Calculations on tetragonal Sr₂MnSbO₆ [I4/m] with r²SCAN yield a density of 5.97 g cm⁻³, an energy relative to competing phases of -7 meV atom⁻¹ and a cohesive energy per atom of 5.13 eV/atom.
Calculations on monoclinic LiFeF₄ [Cm] with r2SCAN+U yield a density of 2.29 g cm⁻³ and an energy relative to competing phases of 99 meV atom⁻¹.
Calculations on tetragonal RbZn₄SbAs₂ [P4mm] with r²SCAN yield a density of 5.37 g cm⁻³, an energy relative to competing phases of 15 meV atom⁻¹, a cohesive energy per atom of 2.19 eV/atom and a DOS(EF) of 0.08 per eV per atom.
Calculations on rhombohedral NiCrO₃ [R3̄] with r²SCAN yield a density of 5.62 g cm⁻³ and a DOS(EF) of 0.22 per eV per atom.
Calculations on tetragonal LiFeI₄ [P4̄2c] with r2SCAN+U yield a density of 3.86 g cm⁻³ and an energy relative to competing phases of 26 meV atom⁻¹.
With r²SCAN, we obtain for orthorhombic HfNb₃B₄ [Pmm2] a density of 8.84 g cm⁻³, an energy relative to competing phases of 5 meV atom⁻¹, a cohesive energy per atom of 7.14 eV/atom and a DOS(EF) of 0.23 per eV per atom.
Calculations on CoPtO3 [R3c] with r2SCAN+U yield a density of 9.45 g cm⁻³.
Calculations on Mg2PtCuIn2 [Fdd2] with PBE yield a density of 7.62 g cm⁻³, an energy relative to competing phases of 32 meV atom⁻¹, a cohesive energy per atom of 3.11 eV/atom and a DOS(EF) of 0.41 per eV per atom.